r²SCAN gives tetragonal PbTiO3 (P4mm) (-2% biaxial strain in the (001) plane) an ε_s of 31.3. Measurements on unstrained PbTiO3 (tetragonal perovskite, P4mm) find a static permittivity of 200 (298 K). GGA-PBE gives LiPrTl₂ (No. 166) a volume per atom of 26.5 Å³/atom. GGA-PBE predicts that BaSrAl₇Ge (No. 99) has a DOS near E_F (about ±0.2 eV) of 0.343 states/eV per atom. MACE-MPA-0 (machine-learned potential) gives Ni₃Sn₂Sb₂ (No. 8) a volume per atom of 18.6 Å³/atom.